Computed values

Calculations on a missing Si atom in calcium disilicide (No. 166) (Si (6c), 1NN: Si, 2.43 Å) with LAK + defect scattering theory (remark: not checked against measurements; may not be converged with the cell's size) yield a Δρ_0,avg/c in the dilute limit of 65.9 μΩ cm per at.%.

Calculations on a Si dangling bond (backed by two Si and one O) near the interface of Al2O3 on Si(001) (0.6 Å into the Si from interface 1, the upper (001) face of Si against Al2O3, total charge 0, reaction: Si• + H2O → Si-OH + H) with r²SCAN + transition-state theory with a kT/h prefactor (remark: one path at one site in one model; the released atom ends up bonded, not free; an end point may not be fully relaxed; more than one step, with one saddle converged; not checked against measurements) yield a log10 of the backward rate constant in s⁻¹, including ZPE correction, at 125 °C of 4.4 and a log10 of the backward rate constant in s⁻¹, including ZPE correction, at 400 °C of 8.1.

With a collision-limit estimate on PBE0-D3(BJ), we obtain for the gas-phase reaction Pt(CO)3(CNMe) → Pt(CO)2(CNMe) + CO (CNMe: methyl isocyanide) (remark: not checked against measurements; at the collision or kT/h limit) an upper limit of log10 k∞ (k∞ in s⁻¹) at 400 °C of 13.1.

Calculations on randomly distributed O interstitials in titanium (No. 194) (mean over directions with stationary atoms, 3.1 defects for every 100 sites of the host lattice) with PBEsol + Kubo-Greenwood (remark: not checked against measurements; the extrapolation to zero broadening is over 20% unsure; may be somewhat high, as the method gives the perfect crystal a resistivity too) yield an electrical resistivity in the T → 0 limit of 35.8 μΩ·cm and a ratio of residual resistivity ρ_0 to defect content of 11 μΩ cm per % of sites.